Calculations on Li2CoSnS4 [Pc] with r2SCAN yield a root-mean-square displacement of tin atoms along a at 298 K of 0.102 Å, a square root of the b-axis mean-square displacement of Sn at 298 K of 0.102 Å, a Sn c-axis RMS displacement at 298 K of 0.106 Å, a root-mean-square displacement of sulfur atoms along a at 298 K of 0.112 Å, a square root of the b-axis mean-square displacement of S at 298 K of 0.116 Å and a S c-axis RMS displacement at 298 K of 0.114 Å.

With r²SCAN+U, we obtain for Sm2Co(SO4)2(TeO3)2 [P-1] a root-mean-square displacement of samarium atoms along a at 298 K of 0.087 Å, a square root of the b-axis mean-square displacement of Sm at 298 K of 0.085 Å, a Sm c-axis RMS displacement at 298 K of 0.084 Å, a root-mean-square displacement of cobalt atoms along a at 298 K of 0.084 Å, a square root of the b-axis mean-square displacement of Co at 298 K of 0.095 Å and a Co c-axis RMS displacement at 298 K of 0.084 Å.